DFT results

formula & case & method & remark & core-level Zn 2p3/2 binding energy (from the vacuum level of the adsorbate-free surface, calibrated to one measured line) [eV] \\
\hline
hydroxylated w-ZnO(0001) with a bridging OH coverage of 5.6 nm⁻² & Zn atom (in HOZn; bonded to O, and to 2 O of the surface) of the adsorbed product of the step O-ZnMe* + H2O → O-Zn(OH)* + CH4 (earlier: ZnMe2 binds at O-H and loses Me as CH4), coverage 0.92 per nm² & PBEsol ΔSCF on r2SCAN+rVV10 geometries & its lab check passed, but had no case like this; the slab has an unscreened polarization field; the slab's own field lowers the top's lines by roughly 0.2 eV against the substrate's; its calibration, in a metal, may not carry over; the product may have lower forms & 1025.05 \\